The As<sub>Se</sub> defect in a sheet of NbSe<sub>2</sub> (niobium(IV) selenide) (dopant: As, 3.12%) was studied in optB88-vdW (remark: doubtful: the cells may differ in a second way, such as a distortion that only some of them made, so their differences needn't come from the stated change), where its electron work function equals 5.61 eV.
A vanadium-for-tungsten substitution in a sheet of WSe<sub>2</sub> (tungsten(IV) selenide) (1 of 12 replaced) was studied in PBE, where its electron work function equals 5.17 eV.
A (11-20)-oriented surface of Ni<sub>2</sub>Cu (space group P-3m1) (film 3.8 angstroms in thickness) was studied in LDA, where its electron work function equals 4.39 eV.
Within r2SCAN, S substituting for Te (next to 1 Te) in BaThTe4 (space group C2/m) (1 in 24) is found to have a cell parameter a of 16.32 Å, a lattice parameter b of 6.488 Å, a lattice constant c of 10.48 Å, an avg. dopant–NN distance of 2.471 Å and a relative change in volume per atom of -0.927 %.
Within r2SCAN, Si substituting for B (site 3 of 3) in AlBP2 (space group P3m1) (1 in 9) is found to have a substitution energy of 0.29 eV.
Within HSE06@PBE, cubic gallium mononitride is found to have a calculated band gap of 3.01 eV. In experiments on GaN (F-43m), the band gap is 3.28 eV (zincblende).
A sheet of 10H-plumbous iodide (1L) was studied in MACE-MPA-0+D3(BJ) (machine-learned potential), where its enthalpy of formation equals -0.89 eV per atom.
Within vdW-DF-C09, a sheet of alpha-platinic oxide (space group P-3m1) (2L) is found to have a hole effective mass (harmonic mean over directions) of 1.874 m₀.
A sheet of Bi<sub>2</sub>Te<sub>3</sub> (dibismuth tritelluride) (space group R-3m) (2L) was studied in LDA, where its cleaving energy equals 0.32 J/m2.
Within PET-OMat-S+D3(BJ) (machine-learned potential), Bi4Sb4S6Te3Se3 (space group Pm) is found to have a polycrystalline shear modulus in the Voigt-Reuss-Hill approximation of 17.04 GPa, a polycrystalline Young's modulus (Hill) of 44.10 GPa, a max. Γ phonon freq. (computed cell) of 244.8 cm⁻¹, a mixing energy relative to Bi<sub>2</sub>Sb<sub>2</sub>S<sub>3</sub>Se<sub>3</sub> and Bi<sub>2</sub>Sb<sub>2</sub>S<sub>3</sub>Te<sub>3</sub> in the Cm structure of 9.284 meV per atom and a Poisson's ratio ν<sub>H</sub> in the Hill approximation of 0.294.
Within PBE+D3(BJ), a sheet of ordered Hf<sub>0.75</sub>Zr<sub>0.25</sub>SSe (space group Pm) (1L) is found to have a ⟨d<sub>NN</sub>⟩ of 2.587 Å, a geometric thickness (center to center of the outermost atoms) of 3.308 Å, a cell parameter a of 3.687 Å and a lattice parameter b of 12.73 Å.
Within HSE06, Sc<sub>10</sub>InGaN<sub>12</sub> (space group C2/m) (remark: doubtful: it includes the strain energy of another functional's geometry) is found to have a mixing energy relative to Sc<sub>5</sub>InN<sub>6</sub> and Sc<sub>5</sub>GaN<sub>6</sub> in the P2/m structure of 2.863 meV per atom.
The In<sub>Ir</sub> defect in Ir<sub>2</sub>Pd (space group I4/mmm) (1 of 18 replaced) was studied in PW91 (remark: doubtful: it includes the strain energy of another functional's geometry), where its substitution energy equals -0.05 eV.
Within PBEsol, the (001) surface of TiSe (space group Pnma) (12.3 Å film) is found to have a ⟨d<sub>NN</sub>⟩ of 2.504 Å, a distance between the top and bottom atomic planes of the slab of 11.25 Å and a separation of the closest pair of atoms of 2.441 Å.
Within PBEsol, a (110)-oriented surface of cubic diamond (carbon) (slab thickness 5.0 Å, H-passivated) is found to have a centre-to-centre vertical distance between the film's highest and lowest atoms other than hydrogen of 3.724 Å and a minimum interatomic distance excluding H atoms of 1.519 Å.
Within r2SCAN+rVV10, a neutral Fe-on-Al antisite (14-fold site) in ThFe4Al8 (space group C2/m) (26-atom cell) is found to have a DOS near E<sub>F</sub> (about ±0.4 eV) of 0.508 states/eV per atom, a near-E<sub>F</sub> spin polarization of -36.15 %, a net spin magnetisation per cell of 17.77 μ_B and a largest local spin magnetic moment μ<sub>spin</sub> of 2.857 μ_B.
Within PBEsol+D3, the (010) surface of MgCd3S4 (space group P21/m) (3.8 Å film) is found to have an E<sub>vac</sub> − E<sub>VBM</sub> of 5.45 eV.
A (010)-oriented surface of ordered Ga<sub>0.75</sub>Al<sub>0.25</sub>As (space group Cm) (film 10.2 angstroms in thickness) was studied in AM05, where its E<sub>vac</sub> − E<sub>VBM</sub> equals 4.91 eV.
Within PBE, a (110)-oriented surface of antifluorite sodium monosulfide (space group Fm-3m) (film 7.0 angstroms in thickness) is found to have a calculated E<sub>g</sub> (direct) of 2.144 eV.
ordered W<sub>0.25</sub>Mo<sub>0.75</sub>Se<sub>2</sub> (space group P-6m2) was studied in HSE06, where its calculated maximum gap around the Fermi energy equals 1.377 eV and its calculated energy gap between occupied and unoccupied states equals 1.377 eV.
Within vdW-DF2, a (100)-oriented surface of BaSrCuO<sub>3</sub> (space group Pmmn) (film 7.4 angstroms in thickness) is found to have a calculated band gap of 0.00 eV.
CsRbLiInCl6 (space group R3m) was studied in SevenNet-0 (machine-learned potential), where its V/N equals 28.9 Å^3/atom.
A (110)-oriented surface of zinc blende cadmium monoxide (film 5.4 angstroms in thickness) was studied in PBE+D3 (remark: doubtful: it includes the strain energy of another functional's geometry), where its surface energy σ equals 0.99 J/m2. Experimentally, CdO (Fm-3m) has a mean surface energy of 0.5 J/m² (rough surface enthalpy from heat of dissolution of powder, heat of solution calorimetry).
Within r2SCAN, ordered Hf<sub>0.5</sub>Zr<sub>0.5</sub>SiO<sub>4</sub> (space group I-4m2) is found to have a cell parameter a of 6.603 Å and a lattice constant c of 5.980 Å.